First-principles data

DFT (r2SCAN) gives manganese substituting for molybdenum (Mn_{Mo}) in A15 Mo3Sn (1 out of 24) a density of states within about 0.4 eV of the Fermi level of 0.561 states/eV per atom, a spin polarisation near the Fermi level of 3.57 % and a largest spin moment on one atom of 3.534 μB.

GAM gives a neutral Ti vacancy in Ba3Ti2O6 (I4/mmm) (44-atom cell) a density of states within about 0.4 eV of the Fermi level of 0.329 states/eV per atom.

DFT (r2SCAN) gives a neutral Mo-on-W antisite in WMo2Ru3 (P-6m2) (54-atom cell) a density of states within about 0.4 eV of the Fermi level of 0.868 states/eV per atom.

DFT (PBEsol) predicts that Au substituting for Ir in D019 WIr3 (P63/mmc) (1 in 18) has a density of states within about 0.4 eV of the Fermi level of 0.599 states/eV per atom.